Task: estimate the DFT-HSE06 result for the fluorine–yttrium complex (F_O–Y_Zr) in monoclinic zirconium dioxide (most stable geometry for each charge state) (remark: not checked against measurements).
Answer: hydrostatic strain-induced shift in formation energy for charge state q = 0 at ΔV/V = -1.5% 116 meV, hydrostatic strain-induced shift in formation energy for charge state q = 0 at ΔV/V = +1.5% -120 meV, formation energy at -2% (001) biaxial strain relative to the unstrained crystal, q = 0 181 meV, formation energy at +2% (001) biaxial strain relative to the unstrained crystal, q = 0 -192 meV, formation energy change ΔE_form of the defect in charge state 0 (uniaxial stress ∥ [100], -1% strain) 39 meV and formation energy change ΔE_form of the defect in charge state 0 (uniaxial stress ∥ [100], +1% strain) -43 meV

Q: What does DFT-HSE06 give for the beryllium–zinc complex (Be_Al–Zn_Al) in wurtzite aluminum nitride (most stable geometry for each charge state) (remark: the pair may not be bound; not checked against measurements)?
A: The change in defect formation energy at -1.5% volumetric strain under hydrostatic deformation, charge state -2, Fermi level at the VBM is 9 meV, the change in defect formation energy at +1.5% volumetric strain under hydrostatic deformation, charge state -2, Fermi level at the VBM is -16 meV, the formation energy at -2% (001) biaxial strain relative to the unstrained crystal, charge state -2, Fermi level at the valence band maximum is 344 meV, the formation energy at +2% (001) biaxial strain relative to the unstrained crystal, charge state -2, Fermi level at the valence band maximum is -435 meV, the formation energy at -1% strain under [100] uniaxial stress relative to the unstrained crystal, charge state -2, energetically most favourable orientation, Fermi level at the valence band maximum is 74 meV and the formation energy at +1% strain under [100] uniaxial stress relative to the unstrained crystal, charge state -2, energetically most favourable orientation, Fermi level at the valence band maximum is -81 meV.

Q: What does DFT-HSE06 give for the magnesium–yttrium complex (Mg_Hf–Y_Hf) in ferroelectric orthorhombic hafnia (most stable geometry for each charge state) (remark: the pair may not be bound; not checked against measurements)?
A: The change in defect formation energy at -1.5% volumetric strain under hydrostatic deformation, charge state -3, Fermi level at the VBM is 224 meV, the change in defect formation energy at +1.5% volumetric strain under hydrostatic deformation, charge state -3, Fermi level at the VBM is -215 meV, the formation energy at -2% (001) biaxial strain relative to the unstrained crystal, charge state -3, Fermi level at the valence band maximum is 256 meV, the formation energy at +2% (001) biaxial strain relative to the unstrained crystal, charge state -3, Fermi level at the valence band maximum is -351 meV, the ΔE_f (q = -3, E_F = E_VBM) at -1% strain under uniaxial stress along [100] is -6 meV and the ΔE_f (q = -3, E_F = E_VBM) at +1% strain under uniaxial stress along [100] is 0 meV.

Task: estimate the DFT-HSE06 result for selenium on a lattice site in α-germanium (most stable geometry for each charge state).
Answer: change in defect formation energy at -1.5% volumetric strain under hydrostatic deformation, charge state +1, Fermi level at the VBM 72 meV, change in defect formation energy at +1.5% volumetric strain under hydrostatic deformation, charge state +1, Fermi level at the VBM -72 meV, formation energy at -2% (001) biaxial strain relative to the unstrained crystal, charge state +1, Fermi level at the valence band maximum 203 meV, formation energy at +2% (001) biaxial strain relative to the unstrained crystal, charge state +1, Fermi level at the valence band maximum 31 meV, ΔE_f (q = +1, E_F = E_VBM) at -1% strain under uniaxial stress along [110] 92 meV and ΔE_f (q = +1, E_F = E_VBM) at +1% strain under uniaxial stress along [110] 5 meV